DFT results

Compound & Space group & System & Method & Remark & Computed E$_{g}$ [eV] & measured \\
\hline
BeZn3Te4 & I-42m & +2% biaxial strain in the (001) plane, other dimensions held & DSH & - & 2.84 & - \\
MgLaBa$_{10}$ & I4/mmm, tetragonal & - & DFT-PBEsol & - & 0.00 & - \\
TiY$_{2}$LaO & P4/mmm, tetragonal & - & DFT-HSE06 & - & 0.00 & - \\
Al$_{3}$AsSb$_{2}$ & I$\bar{4}$m2, tetragonal & biaxially strained by -1.2% in the (001) plane & DFT-HSE06 & - & 1.62 & - \\
RuWV$_{4}$ & Cmmm, orthorhombic & - & HSEsol & - & 0.00 & - \\
ZnTe & R3m, rhombohedral & - & DFT-HSE06 & - & 2.25 & ZnTe (sphalerite, F-43m): band gap 2.2 eV \\
ErRbTe$_{2}$ & R$\bar{3}$m, rhombohedral & same cell size and shape as KErTe$_{2}$ & HISS & doubtful & 2.26 & - \\
NiCo$_{2}$W & I4/mmm, tetragonal & - & HISS & - & 0.00 & - \\
La$_{3}$As$_{2}$O & Immm, orthorhombic & - & HISS & - & 0.00 & - \\
TaKO$_{3}$ & R$\bar{3}$, rhombohedral & - & DSH & - & 7.70 & TaKO3 (Pm-3m): band gap 3.6 eV (n-type) \\
AlSbO$_{4}$ & Cmmm, orthorhombic & - & HSE12 & - & 4.63 & - \\
ordered Sn$_{0.4}$Si$_{0.6}$ & C2/m, monoclinic & - & DFT-HSE06 & - & 0.71 & - \\
Pb$_{3}$Si$_{5}$Ge$_{8}$ & R3m, rhombohedral & - & DFT-HSE06 & - & 0.00 & - \\
AlB$_{2}$ & P6/mmm, hexagonal & - & HSE12 & - & 0.00 & - \\
CrV$_{5}$ & P4/mmm, tetragonal & - & DFT-PBEsol & - & 0.00 & - \\
ZnNaRbS$_{2}$ & C2/c, monoclinic & +5.4% shear, axes [010] and [100] & DFT-HSE06 & - & 3.39 & - \\